compound; space group; system; theory; directionally averaged tensile surface stress [N/m]
O₉Ti₃V₂(114̄) slab; C2/c; terminated by 2 O (out of Ti₂O₉) over Ti₂O₇ (out of Ti₂O₉) and Ti₂V₄; r2SCAN+U; 0.4
B₂CFe₂Y₂(001) slab; C2/m; terminated by Y over B; DFT (r2SCAN); 0.7
Ge₄Mo₃Sc₂(010) slab; Pnma; terminated by Ge over Sc; DFT (r2SCAN); 3.2
double perovskite IrLa₂O₆Zn(113̄) slab; -; terminated by O over 3 O; DFT (r2SCAN); 1.2
GdMoO4Cl; C2/m; (001) surface, ending in O over Mo; DFT (r2SCAN); 0.9
ordered Cd₀.₅Zn₀.₅Se(112̄0) slab; R3m; terminated by CdZnSe₂ over CdZnSe₂; r2SCAN+rVV10; 0.5
Ga₂Ru(010) slab; Fddd; terminated by Ga over Ru; DFT (r2SCAN); 1.3
Al₃LaNi₂(111) slab; Cmcm; terminated by La over Ni; DFT (r2SCAN); 1.8
TiW₇(211) slab; Im3̄m; terminated by half a plane of W over TiW₃; DFT (r2SCAN); 3.4
O₂Sn₃Sr₉(101̄0) slab; P3̄m1; terminated by half a plane of Sr over SrSnO, 2 Sr and SrSn; DFT (r2SCAN); 0.6
AsCrO₃ScSr₂(001) slab; P4/nmm; terminated by O over Sr; DFT (r2SCAN); 1.7
Ba₃N(213̄0) slab; P6₃/mcm; terminated by Ba over Ba, Ba and 2 N; r2SCAN+rVV10; 0.2
rutile O₂Ti(100) slab; -; terminated by O over Ti; DFT (r2SCAN); -0.1
BaO₆SrTi₂(101) slab; P4/mmm; terminated by half a plane of BaO over TiO₂; DFT (r2SCAN); 0.3
CaNi₄Sn₂(310) slab; I4/mcm; terminated by 2 Ni over Sn; DFT (r2SCAN); 1.4
SZr₂(010) slab; Pnnm; terminated by S (out of ZrS) over half a plane of Zr, Zr (out of ZrS), S, Zr, SZr2, Zr, Zr, SZr2, Zr, S, ZrS, 2 Zr, ZrS and S; DFT (r2SCAN); 1.1
NiAl3; Pnma; (110) surface, ending in NiAl over 2 Al; DFT (r2SCAN); 1.8
S₅Y₂Zr(001) slab; Pnma; terminated by S over 3 S; DFT (r2SCAN); 2.3
La₃Ni(010) slab; Pnma; terminated by La over LaNi; DFT (r2SCAN); 0.6
GdGa; Cmcm; (001) surface, ending in GdGa over GdGa; DFT (r2SCAN); 1.1
Au2Be; I4/mmm; (001) surface, ending in Au over Be; DFT (r2SCAN); 3.8
vacancy-ordered double perovskite Br₆Rb₂Ti(111) slab; -; terminated by RbBr₃ over Ti; r2SCAN+rVV10; 0.1
Ca₅Ga₃(001) slab; I4/mcm; terminated by half a plane of Ga over 2 Ca; DFT (r2SCAN); -0.6
GaGe₂NiY(010) slab; Cmmm; terminated by GaGe over Ni; DFT (r2SCAN); 0.3